First-principles data

Mg4P6N12Se (space group I-43m), (110) surface, ending in half a plane of P over 2 N, from the bulk band edges
functional: HSE06
ionization potential (IP): 7.58 eV

RbMgCl3 (space group P63/mmc), (10-11) surface, ending in Cl (out of RbCl) over Mg, 2 Cl, Mg, RbCl3, Mg, 2 Cl, Mg, RbCl and RbCl3, from the bulk band edges
functional: r2SCAN+rVV10
ionization potential (IP): 7.50 eV